Simulation summary

Within ωB97M-V//ωB97X-D3(BJ), the gas-phase dipolar dissociation e⁻ + Se(SiH$_{3}$)Cl → SeCl⁻ + SiH$_{3}$⁺ + e⁻ (remark: not checked against measurements) is found to have a thermodynamic threshold (T = 0 K) of 8.58 eV.
the reaction W(CO)6* + O* → W(CO)5* + CO2* on W(110) was studied in harmonic transition-state theory on r2SCAN+rVV10//rev-vdW-DF2 (remark: the same calculation in rev-vdW-DF2 missed its lab check on barriers; a lower minimum lies just before the saddle; DFT didn't follow the whole path), where its common logarithm of the rate constant of the forward reaction in s⁻¹ per site, at 200 °C and unit coverages equals 12.2, its common logarithm of the rate constant of the forward reaction in s⁻¹ per site, at 300 °C and unit coverages equals 12.2 and its common logarithm of the rate constant of the forward reaction in s⁻¹ per site, at 400 °C and unit coverages equals 12.1.
Within LAK on r2SCAN+rVV10 geometries, P-substituted 2H-WS$_{2}$ (P63/mmc, 1% of S replaced, N_P = 3.7×10²⁰ cm⁻³) (bulk layered structure, periodically repeated neutral impurities, r2SCAN+rVV10 lattice of the pure host, spin-orbit coupling not included) (remark: not checked against measurements) is found to have a band velocity at E$_{F}$ normalised to the undoped value after correction for band folding by the dopant array of 0.97, an unfolded-band spectral weight at k$_{F}$ of 85 %, a P-derived fraction of the band at the Fermi level E$_{F}$ of 3.5 % and a Fermi-surface band character from the original atom on the dopant site, before substitution of 0.3 %.
Within HSE06-D3(BJ)//r2SCAN+rVV10 with a ωB97M-V cluster correction, the etch step (*N)2(*NH)SiCl + HF(g) + HF(g) → (*N)2(*NH)SiF + HCl(g) + HF(g) (HF replacing Cl, with a second HF as the proton's relay) on β-Si$_{3}$N$_{4}$(0001) (Cl: 6.0 nm⁻², NH: 6.0 nm⁻²) (1.50 nm² surface cell) (remark: not checked against measurements) is found to have a pre-reaction coadsorption energy of the two molecules (negative values indicate binding) of -0.52 eV, an E(separated products) − E(separated reactants) of -0.54 eV, a final-state energy relative to the separated reactants (products still adsorbed) of -0.98 eV and a desorption energy E$_{des}$ of both gas-phase products of 0.44 eV.
Within RPBE on rescaled r2SCAN geometries, an isolated 1.75 nm thick (110) slab of elemental rhodium (Rh) (space group Fm$\bar{3}$m, #225) (thickness of 13 atomic planes) (remark: not checked against measurements) is found to have an excess energy with respect to bulk at 0 K of 0.214 eV/atom and an excess energy per unit nominal surface area at 0 K of 2.12 J/m².
A vacancy of Si in Si2N2O (space group Cmc21) (net spin 0 μB at charge 0 and 1 μB at charge -1, in a metastable form at charge -1) was studied in DFT-r2SCAN (remark: one charge is never the lowest (negative U); this method missed its lab check), where its (0/-) acceptor level above the valence band equals 2.57 eV and its (0/-) acceptor level below the conduction band equals 3.06 eV.
NH$_{3}$ adsorbate on a clean IrO$_{2}$(110) substrate (molecular adsorbate, areal density 0.83 nm⁻²) was studied in vdW-DF2 (remark: the same calculation in r2SCAN+rVV10 missed its lab check; the thin slab distorts), where its E$_{ads}$ (negative for stable adsorption) equals -2.13 eV.
Within rev-vdW-DF2, Zr3P (space group P42/n) is found to have a shortest phosphorus-zirconium distance of 2.679 Å and a closest Zr–Zr separation of 2.945 Å.
gaseous Ni(MeCp)H⁻ (anion of: hydrido(methylcyclopentadienyl)nickel) was studied in ωB97M-V//ωB97X-D3(BJ), where its multiplicity of the electronic ground state equals 2.
a single gas-phase pair of neutral Mn and Se atoms (zero of energy at infinitely separated atoms, lowest electronic state obtained) was studied in scalar-relativistic r2SCAN (remark: not checked against measurements), where its V(r = 0.6 Å) equals 768.8 eV, its V(r = 0.7 Å) equals 461.4 eV, its V(r = 0.8 Å) equals 281.7 eV, its V(r = 0.9 Å) equals 172.3 eV, its V(r = 1 Å) equals 106.6 eV and its V(r = 1.1 Å) equals 66.78 eV.
the surface reaction COOH_ads → COH_ads + O_ads on single-crystal Ir(211) was studied in harmonic transition-state theory on optB88-vdW//rev-vdW-DF2 (remark: the same calculation in rev-vdW-DF2 missed its lab check on barriers), where its lg(k$_{fwd}$/s⁻¹) at 200 °C equals -3.4, its lg(k$_{fwd}$/s⁻¹) at 300 °C equals -0.6, its lg(k$_{fwd}$/s⁻¹) at 400 °C equals 1.3 and its log10 of the reverse reaction rate per site in s⁻¹ at unit coverages and 300 °C equals -2.1.
The reaction Si-H + NH3 → Si-NH2 + H2 of one molecule with one Si-H bond in hydrogenated amorphous silicon carbide (SiC:H) with 42% H (modelled as Si40C44H60) (at one 1.49 Å bond picked for a low transition state, with the attacked Si bonded to 1 H and 3 C, and the leaving H to 1 Si) was studied in r2SCAN+rVV10 (remark: not checked against measurements; the glass is a bond-switching model), where its encounter complex energy relative to the infinitely separated molecule and glass equals -0.37 eV.
Within ωB97M-V//PBE0-D3(BJ), the gas-phase reaction AlCl(NMe2)2 → Al(NMe2)2 + Cl (remark: not checked against measurements) is found to have a DH_298 (bond dissociation enthalpy) of 521.7 kJ mol⁻¹, a Δ$_{r}$G (298 K, 1 bar) of 481 kJ mol⁻¹, a Δ$_{r}$G (500 K, 1 bar) of 453 kJ mol⁻¹ and a Δ$_{r}$G (700 K, 1 bar) of 424 kJ mol⁻¹.
Within r2SCAN+rVV10, SiH$_{2}$I$_{2}$ on β-Ga$_{2}$O$_{3}$(010) with a fluorinated surface of 2.9 terminal and 8.7 bridging F per nm² (molecular adsorbate, areal density 0.73 nm⁻²) (remark: not checked against measurements; the surface is metastable, as it has a lower form; at best metastable, as a reacted form is lower in r2SCAN+rVV10) is found to have an E$_{ads}$ (negative for stable adsorption) of -1.12 eV.
An O atom (bonded to 2 Ga and 1 Zn; 3.61 Å from the defect) at an O vacancy holding one H (charge -1; as H on metal; the missing O was bonded to 2 In and 1 Zn; nearest metals In at 2.1 Å, In at 2.1 Å, Zn at 2.2 Å, Zn at 2.7 Å and Zn at 3.6 Å) in underdense amorphous InGaZnO$_{4}$ of density 4.75 g/cm³ was studied in DFT-r2SCAN (remark: such values missed their lab check; a learned potential made the glass; metals trap two of the electrons, and in HSE06 such forms are almost never as stable as charge +1), where its C_Q(¹⁷O) equals -4.82 MHz and its quadrupolar asymmetry equals 0.77.
gaseous Sc(SH)3⁻ (doublet, anion of: tris(sulfanyl)scandium) was studied in ωB97X-D3(BJ), where its shortest Sc–S bond length (central atom to ligand) equals 2.476 Å, its maximum centre-to-ligand Sc–S distance equals 2.498 Å, its smallest sulfur–scandium–sulfur angle equals 116 degrees and its largest ∠S–Sc–S equals 124 degrees.
rutile TiO2 with 2 Al for Ti and 1 O vacancy in 16 formula units (lowest arrangement found, (001) film at -2% biaxial strain, space group Fmm2) was studied in r2SCAN+rVV10 (remark: not checked against measurements; the rutile cell can't hold a distortion that may lower it), where its mean aluminum–ligand distance equals 1.888 Å, its d$_{min}$ of Al bonds equals 1.866 Å, its effective co-ordination number of aluminum equals 6, its maximum deviation of aluminum from its ideal crystallographic position equals 0.06 Å, its mean titanium–ligand distance equals 1.927 Å and its d$_{min}$ of Ti bonds equals 1.752 Å.
Within DFT-r2SCAN, an O atom (bonded to 3 In and 1 Zn; 3.50 Å from the defect) at interstitial H (charge -1; as H on metal; nearest metals In at 1.8 Å, Zn at 1.8 Å, In at 3.0 Å, Zn at 3.1 Å and Zn at 3.2 Å) in amorphous In-Ga-Zn oxide (In:Ga:Zn = 2:1:2) (remark: such values missed their lab check; a learned potential made the glass; usually not the lowest form at this charge) is found to have a C_Q(¹⁷O) of -2.17 MHz and a quadrupolar asymmetry of 0.65.
Within transition-state theory on r2SCAN+rVV10, MoO2Cl2 adsorbed on a full inhibitor layer of butanethiol (bound by BuSH → C4H9S* + H*; 0.8 per nm²) on pristine amorphous HfO$_{2}$ (1.19 nm² surface unit cell, gas-phase pressure of 10 Pa) (remark: not checked against measurements; one patch of a glass that a learned potential made; with estimated vibrations) is found to have a log10 θ$_{mol}$,eq (fractional, non-reactive) at 400 °C of 0.0.
Within RPBE//rev-vdW-DF2, dissociation of adsorbed HN(CH$_{3}$)$_{2}$ into adsorbed N(CH$_{3}$)$_{2}$ and an adsorbed H atom on Si-terminated PtSi(011) (axes b < a < c) (remark: not checked against measurements) is found to have a reaction energy with each species adsorbed separately of -0.49 eV.
Within ωB97M-V/SMD//B3LYP-D4, the aqueous cleavage of the Zr-N bond of Zr(OH)3-NHZr(OH)3 (a cluster model of the oxidised surface of a nitride of Zr) by OH⁻ (3 further explicit waters, etchant at 1 mol/L, hydrolysis) (remark: this method missed its lab check; includes the metal's uptake of water; the metal may hold too few waters; forms with a further bridge, which can be much lower, were left out) is found to have an E$_{elec}$(RC) rel. to isolated reactants of -247.7 kJ mol⁻¹ and an E$_{el}$(product complex) − E$_{el}$(separated reactants) of -271.5 kJ mol⁻¹.
Within PBEsol ΔSCF on HSE06 geometries, an O atom (bonded to 2 Si at 1.61 Å with an angle of 158°; 3.4 Å from the defect's centre; 2.2 Å into the amorphous SiO2 from the interface) at interstitial H (charge +1; 4.5 Å into the amorphous SiO2 from the interface) in a stack of SiO$_{2}$/strained-Si$_{0.75}$Ge$_{0.25}$(001) (in-plane lattice constant of Si) (remark: atoms' shifts narrowly missed their lab check; one small model of the interface; the alloy is an ordered stand-in) is found to have an E$_{B}$(O 1s, with defect) − E$_{B}$(O 1s, same atom without defect) of 0.55 eV, an O 1s binding-energy shift excluding final-state screening, vs. the same atom with no defect of 0.57 eV and a final-state (screening) contribution to the O 1s binding energy shift relative to the same atom in the defect-free structure of -0.02 eV.
gaseous WH2F3 (name: trifluorodihydridotungsten) was studied in ωB97M-V without VV10//ωB97X-D3(BJ) (remark: not checked against measurements), where its mean electronic polarisability at zero frequency equals 6.43 Å^3.
Within G₀W₀@r2SCAN + r2SCAN+rVV10 relaxation energies, a Cu atom occupying an As lattice site ($\mathrm{Cu_{As}}$) in diarsenic triselenide (As$_{2}$Se$_{3}$) (space group C2/m, #12) (4i Wyckoff site, 6 Se neighbours, mean distance 2.68 Å) (remark: less sure for a partly filled d or f shell; not converged with the cell's size; not checked against measurements) is found to have a (0/-) acceptor level above the valence band of 0.22 eV and a (-/2-) double acceptor level above the valence band of 0.52 eV.
dissociation of adsorbed AlH(N(CH$_{3}$)$_{3}$) into adsorbed AlH and adsorbed N(CH$_{3}$)$_{3}$ on Al/Rh-terminated RhAl(110) was studied in RPBE//rev-vdW-DF2 (remark: this method puts whole depositions too far uphill), where its reaction energy with each species adsorbed separately equals 0.44 eV.
A C atom (bonded to 2 H, C and Ga) of intact adsorbed GaEt3 on TiN(100) (clean surface) (areal coverage of 0.86 per square nanometer) was studied in r2SCAN+rVV10, where its bond distance R(C–H) equals 1.10 Å, its length of the C–C bond equals 1.53 Å, its bond distance R(C–Ga) equals 2.00 Å and its height along the surface normal, measured from the adsorbate-free slab's topmost heavy atom equals 3.0 Å.
Within PBEsol + Landauer transport, the Σ7 (0001) twist grain boundary in hcp Ru (remark: the same calculation in r2SCAN missed its lab check) is found to have a Sharvin-corrected specific resistance of 0.626 fΩ m², an average reflection probability R of 51.2 % and an areal Landauer conductance of 0.8184 ×10¹⁵ S/m².
An In atom (bonded to 6 O; to 5 O without the defect; 3.11 Å from the defect) at interstitial H (charge -1; as a hydroxyl; nearest metals Zn at 2.5 Å, Ga at 2.5 Å, In at 2.7 Å, In at 2.8 Å and Ga at 3.0 Å) in amorphous 3:2:1 indium-gallium-zinc oxide was studied in DFT-r2SCAN (remark: such values missed their lab check, which had only other elements; a learned potential made the glass; metals trap two of the electrons, and in HSE06 such forms are almost never as stable as charge +1), where its C_Q (e²qQ/h) of ¹¹⁵In equals -263 MHz and its quadrupolar asymmetry equals 0.57.
P42/nmc tetragonal HfO$_{2}$, Y on 6.25% of cation sites, compensating O vacancies on 1.56% of O sites (coherent with the (111) plane of the polar phase at -1% biaxial strain, in its own most stable orientation, one SQS supercell (Hf$_{30}$Y$_{2}$O$_{63}$)) was studied in DFT-r2SCAN (remark: the same calculation in r2SCAN+rVV10 missed its lab check; the tetragonal cell is distorted, and is tetragonal only on average), where its one third of the trace of the static dielectric tensor at fixed strain equals 30.8, its static relative permittivity perpendicular to the film plane, strain held fixed, 4-fold axis inclined about 55° to the normal equals 29.7, its smallest principal component of the clamped static dielectric tensor equals 20.5, its second-largest principal static permittivity at constant strain equals 32.2 and its largest eigenvalue of the static dielectric tensor at fixed strain equals 39.6.
Within PBEsol+SOC + Landauer transport, the rock-salt TiC(001) / bcc W(110) junction (listed from the bottom up, matched at 5:7 surface cells, strained by up to 1.8%, each crystal's close-packed rows turned from the last one's by 9°) (remark: the same calculation in r2SCAN missed its lab check on sharp joins of pure metals; an idealized interface) is found to have a Sharvin-corrected specific resistance of 7.41 fΩ m², a mean probability of reflection for electrons arriving from the underlying TiC of 64.8 %, an average probability that an electron coming from the upper W is reflected of 86.9 % and an areal Landauer conductance of 0.1024 ×10¹⁵ S/m².
CH3I adsorbed on Co(0001) was studied in rev-vdW-DF2, where its adsorption zero-point energy difference, adsorbed minus free state equals 0 eV, its adsorbate net charge from Bader charge analysis equals 0.08 e, its adsorption-induced work function change at a coverage of one adsorbate per 0.85 nm² equals -1.07 eV and its highest adsorbate normal-mode frequency (harmonic approximation) equals 3104 cm⁻¹.
An Y atom occupying a Hf lattice site ($\mathrm{Y_{Hf}}$) in ordered Hf$_{0.5}$Zr$_{0.5}$O$_{2}$ (space group P$\bar{1}$, #2) (ordered alloy, under the most favorable growth conditions for the defect, Δμ_Y = -8.3 eV and Δμ_Hf = -9.21 eV relative to the elemental phases) was studied in r2SCAN with HSE06 band edges + a polaron self-interaction correction (remark: not checked against measurements), where its E$_{f}$(q = 0, E$_{F}$ = E$_{VBM}$) equals 2.02 eV.